{"compound": "an O vacancy in amorphous InGaZnO4 of low density (5.24 g/cm³)", "system": "mean over sites", "method": "DD-PBE0 + transition-state theory with r2SCAN prefactors", "remark": "a learned potential made the glass; not checked against measurements; in r2SCAN it would probably ionise first at most sites; a larger cell would probably lower r2SCAN's barrier at most sites", "log10 of the vacancy hop rate (s⁻¹), lowest-barrier hop, charge state 0, 100 °C": -7.9, "log10 of the vacancy hop rate (s⁻¹), lowest-barrier hop, charge state 0, 250 °C": -1.7, "log10 of the vacancy hop rate (s⁻¹), lowest-barrier hop, charge state 0, 400 °C": 1.7}
{"compound": "F-doped amorphous Ga-Zn-O (one F_O, Ga:Zn = 2:1)", "system": "average over sites", "method": "DD-PBE0 + transition-state theory with r2SCAN prefactors", "remark": "a learned potential made the glass; not checked against measurements; a lower hop is often missed; one hop doesn't show how mobile it is", "log10 of the F hopping rate in s⁻¹ over the lowest barrier, charge state +1, at 100 °C": -8.6, "log10 of the F hopping rate in s⁻¹ over the lowest barrier, charge state +1, at 250 °C": -2.4, "log10 of the F hopping rate in s⁻¹ over the lowest barrier, charge state +1, at 400 °C": 1.0}
{"compound": "V_O+H complex in a-InLaO with In:La = 5:1", "system": "average over sites", "method": "DD-PBE0 + transition-state theory with r2SCAN prefactors", "remark": "a learned potential made the glass; not checked against measurements; in r2SCAN it would probably ionise first at some sites", "log10 of the rate in Hz at 100 °C for the lowest-barrier hop that takes H off a metal and into a hydroxyl, charge +1": -3.0, "log10 of the rate in Hz at 250 °C for the lowest-barrier hop that takes H off a metal and into a hydroxyl, charge +1": 1.6, "log10 of the rate in Hz at 400 °C for the lowest-barrier hop that takes H off a metal and into a hydroxyl, charge +1": 4.1}
{"compound": "H interstitial in amorphous In-Ga-O (In:Ga = 1:5)", "system": "average over sites", "method": "HISS + transition-state theory with r2SCAN prefactors", "remark": "a learned potential made the glass; not checked against measurements; a larger cell would probably lower r2SCAN's barrier at some sites", "log10 of the rate in Hz at 100 °C for the lowest-barrier hop that takes H off a metal and into a hydroxyl, charge -1": -4.3, "log10 of the rate in Hz at 250 °C for the lowest-barrier hop that takes H off a metal and into a hydroxyl, charge -1": 0.8}
{"compound": "amorphous In-Zn-O (In:Zn = 1:2) containing one interstitial N2 molecule", "system": "mean of void-adjacent sites", "method": "HSE06 + transition-state theory with r2SCAN prefactors", "remark": "a learned potential made the glass; not checked against measurements; a lower hop is often missed; one hop doesn't show how mobile it is", "log10 rate of the lowest-barrier N2 diffusion hop, in s⁻¹, charge state 0, T = 100 °C": -9.6, "log10 rate of the lowest-barrier N2 diffusion hop, in s⁻¹, charge state 0, T = 250 °C": -3.1, "log10 rate of the lowest-barrier N2 diffusion hop, in s⁻¹, charge state 0, T = 400 °C": 0.5}
{"compound": "F interstitial in amorphous In-Ga-Zn-O (In:Ga:Zn = 1:3:2)", "system": "average over sites", "method": "r2SCAN + transition-state theory", "remark": "a learned potential made the glass; not checked against measurements; a lower hop is often missed; one hop doesn't show how mobile it is", "log10 of the F hopping rate in s⁻¹ over the lowest barrier, charge state -1, at 100 °C": -1.6, "log10 of the F hopping rate in s⁻¹ over the lowest barrier, charge state -1, at 250 °C": 2.5, "log10 of the F hopping rate in s⁻¹ over the lowest barrier, charge state -1, at 400 °C": 4.8}